We ran r2SCAN+rVV10 on the SrO-terminated (001) surface of tetragonal SrTiO$_3$, bare before adsorbing 14.9 HCl per nm² (1.21 nm² cell) (remark: a lower structure may exist; a rebuilt layer, which a real surface needn't reach) and found that its mean Bader charge before the modification (lifted surface O bonded to 2 H of the added atoms) is -1.39 e, its mean Bader charge after the modification (lifted surface O bonded to 2 H of the added atoms) is -1.27 e, its mean length of the intact back bonds to Sr before the modification (lifted surface O bonded to 2 H of the added atoms) is 2.759 Å and its mean length of the intact back bonds to Sr after the modification (lifted surface O bonded to 2 H of the added atoms) is 2.663 Å.
When the hydroxylated β-Ga$_2$O$_3$(010) surface (initially 5.8 terminal OH nm⁻² and 5.8 bridging OH nm⁻²) at an adsorbed HF coverage of 2.9 nm⁻² (1.37 nm² cell) is calculated with r2SCAN+rVV10 (remark: the starting surface has a lower form), the mean Bader charge before the modification (surface Ga bonded to 1 F of the added atoms) is 2.00 e, the mean Bader charge after the modification (surface Ga bonded to 1 F of the added atoms) is 2.08 e, the mean length of the intact back bonds to O before the modification (surface Ga bonded to 1 F of the added atoms) is 1.939 Å and the mean length of the intact back bonds to O after the modification (surface Ga bonded to 1 F of the added atoms) is 1.964 Å.
We ran r2SCAN+rVV10 on initially bare GaN(10-10), after adsorbing 3.0 HBr per nm² (0.99 nm² cell) and found that its mean Bader charge before the modification (surface Ga bonded to 1 Br of the added atoms) is 1.55 e, its mean Bader charge after the modification (surface Ga bonded to 1 Br of the added atoms) is 1.62 e, its mean length of the intact back bonds to N before the modification (surface Ga bonded to 1 Br of the added atoms) is 1.867 Å and its mean length of the intact back bonds to N after the modification (surface Ga bonded to 1 Br of the added atoms) is 1.941 Å.
When clean CoSi$_2$(111) (Si-Co-Si trilayer at the surface) after uptake of 16.4 Cl/nm² (1.10 nm² cell) is calculated with r2SCAN+rVV10 (remark: a rebuilt layer, which a real surface needn't reach; r2SCAN+rVV10's magnetism here may be an artefact), the mean Bader charge before the modification (surface Si bonded to 1 Cl of the added atoms) is 0.41 e, the mean Bader charge after the modification (surface Si bonded to 1 Cl of the added atoms) is 0.96 e, the mean length of the intact back bonds to Co before the modification (surface Si bonded to 1 Cl of the added atoms) is 2.264 Å and the mean length of the intact back bonds to Co after the modification (surface Si bonded to 1 Cl of the added atoms) is 2.366 Å.
We ran r2SCAN+rVV10 on initially bare Ir(111), after adsorbing 5.2 O per nm² (0.76 nm² cell) and found that its mean Bader charge before the modification (surface Ir bonded to 1 O of the added atoms) is -0.07 e, its mean Bader charge after the modification (surface Ir bonded to 1 O of the added atoms) is 0.24 e, its mean length of the intact back bonds to Ir before the modification (surface Ir bonded to 1 O of the added atoms) is 2.699 Å and its mean length of the intact back bonds to Ir after the modification (surface Ir bonded to 1 O of the added atoms) is 2.712 Å.
We ran r2SCAN+rVV10 on Si0.5Ge0.5(100)-(2×1), with one Cl on each dimer atom, after adsorbing 6.5 O per nm² (1.23 nm² cell) (remark: a rebuilt layer, which a real surface needn't reach; one random arrangement of the alloy) and found that its mean Bader charge before the modification (lifted surface Si bonded to 3 O of the added atoms) is 0.56 e, its mean Bader charge after the modification (lifted surface Si bonded to 3 O of the added atoms) is 2.96 e, its mean length of the intact back bonds to Ge before the modification (lifted surface Si bonded to 3 O of the added atoms) is 2.401 Å and its mean length of the intact back bonds to Ge after the modification (lifted surface Si bonded to 3 O of the added atoms) is 2.402 Å.
When originally adsorbate-free amorphous Al$_2$O$_3$ following oxygen-to-fluorine exchange (5.4 O removed per nm², 2 F added per O removed) (1.11 nm² cell) is calculated with r2SCAN+rVV10 (remark: a rebuilt layer, which a real surface needn't reach; one patch of a glass that a learned potential made; the slab may be too thin), the mean Bader charge before the modification (surface Al bonded to 1 F of the added atoms) is 2.58 e, the mean Bader charge after the modification (surface Al bonded to 1 F of the added atoms) is 2.60 e, the mean length of the intact back bonds to O before the modification (surface Al bonded to 1 F of the added atoms) is 1.831 Å and the mean length of the intact back bonds to O after the modification (surface Al bonded to 1 F of the added atoms) is 1.813 Å.
We ran r2SCAN+rVV10 on Mo(100) + 2.5 H/nm² (adsorbed on the bare surface) (0.79 nm² cell) (remark: r2SCAN+rVV10's magnetism here may be an artefact) and found that its mean Bader charge before the modification (surface Mo bonded to 1 H of the added atoms) is -0.10 e, its mean Bader charge after the modification (surface Mo bonded to 1 H of the added atoms) is 0.17 e, its mean length of the intact back bonds to Mo before the modification (surface Mo bonded to 1 H of the added atoms) is 2.713 Å and its mean length of the intact back bonds to Mo after the modification (surface Mo bonded to 1 H of the added atoms) is 2.808 Å.
When initially bare 4H-SiC(11-20), after adsorbing 3.7 HF per nm² (1.07 nm² cell) is calculated with r2SCAN+rVV10, the mean Bader charge before the modification (surface Si bonded to 1 F of the added atoms) is 2.76 e, the mean Bader charge after the modification (surface Si bonded to 1 F of the added atoms) is 3.07 e, the mean length of the intact back bonds to C before the modification (surface Si bonded to 1 F of the added atoms) is 1.796 Å and the mean length of the intact back bonds to C after the modification (surface Si bonded to 1 F of the added atoms) is 1.849 Å.
We ran r2SCAN+rVV10 on Rh(111) + 12.1 I/nm² (adsorbed on the bare surface) (0.75 nm² cell) (remark: a rebuilt layer, which a real surface needn't reach; r2SCAN+rVV10's magnetism here may be an artefact) and found that its mean Bader charge before the modification (lifted surface Rh bonded to 6 I of the added atoms) is -0.05 e and its mean Bader charge after the modification (lifted surface Rh bonded to 6 I of the added atoms) is 0.25 e.
When initially bare Nb(110), after adsorbing 19.6 S per nm² (0.92 nm² cell) is calculated with r2SCAN+rVV10 (remark: a rebuilt layer, which a real surface needn't reach), the mean Bader charge before the modification (surface Nb bonded to 2 S of the added atoms) is 0.00 e, the mean Bader charge after the modification (surface Nb bonded to 2 S of the added atoms) is 0.37 e, the mean length of the intact back bonds to Nb before the modification (surface Nb bonded to 2 S of the added atoms) is 2.849 Å and the mean length of the intact back bonds to Nb after the modification (surface Nb bonded to 2 S of the added atoms) is 2.994 Å.
When hydroxylated bixbyite Y2O3(111), with 3.1 bridging OH per nm², after replacing 1.0 OH per nm² by Br (1.94 nm² cell) is calculated with r2SCAN+rVV10, the mean Bader charge before the modification (surface Y bonded to 1 Br of the added atoms) is 2.23 e, the mean Bader charge after the modification (surface Y bonded to 1 Br of the added atoms) is 2.21 e, the mean length of the intact back bonds to O before the modification (surface Y bonded to 1 Br of the added atoms) is 2.276 Å and the mean length of the intact back bonds to O after the modification (surface Y bonded to 1 Br of the added atoms) is 2.264 Å.